Simulation summary

Within DFT-r2SCAN, gadolinium replacing aluminum in cubic AlAs (remark: this charge state isn't settled) is found to have a minimum Gd–As interatomic distance in charge state +1 of 2.73 Å and an off-center distance of the Gd dopant, charge state +1 of 0.59 Å.